Calculated properties

1. bare hexagonal-structure La2O3(0001) slab, band of the Hf-Cl stretch of Cl bonded to Hf (mixed with the La-O stretch of O bonded to Hf and two La; one mode per cell) at the reacting site after the step HfCl4 → HfCl3* + Cl*, 1.2 nm² surface cell: r²SCAN+rVV10 (remark: other bonds also changed, which the equation doesn't show; the product may have lower forms) mean bond length ⟨r⟩ of the stretching bonds 2.376 angstrom, Cartesian spring constant between the bonded atoms along the internuclear axis 11.8 eV/Å², contribution of the assigned motion to the band 65 %
2. wurtzite gallium nitride [P6_3mc, No. 186], Sn_Ga-H_i associate, μ_tot(q = +2) = 0 μB, μ_tot(q = +1) = 1 μB, q = +2 in a metastable atomic configuration: r2SCAN meta-GGA (remark: one charge is never the lowest (negative U); the pair isn't bound at some charges; such energies were too low in their lab check) E_abs for electron photoemission to the conduction band from q = +1 (vertical) 1.95 eV, vertical emission energy for radiative hole capture at charge state +1 0.42 eV
3. bare Ge(100), with buckled dimers (p(2×2)), O atom (bonded to C, and to Ge of the surface) of intact adsorbed EtCOOH, coverage 0.78 per nm²: HSE06 ΔSCF on r²SCAN+rVV10 geometries (remark: not checked against measurements; less sure, as electrons probably drifted into a level that the hole pulls down) ΔEB(O 1s) relative to gaseous CH3CH2COOH, O bonded to C -0.20 eV
4. α-cristobalite SiO2(101) slab bearing 4.9 single silanols (≡Si-OH) per square nanometer of surface, band of the Si-O stretch of O bonded to Hf and Si (mixed with the Hf-O stretch of O bonded to Hf and Si; one mode per cell) at the reacting site after the step O-Hf(OMe)3* + H2S → O-Hf(OMe)2(SH)* + MeOH (earlier: Hf(OMe)4 monomer binds at O-H and loses OMe as MeOH), 1.6 nm² surface cell: DFT (PBEsol) (remark: not checked against measurements; the product may have lower forms; rough, from few k-points) infrared intensity per cell, sum of the two in-plane polarizations 350 km/mol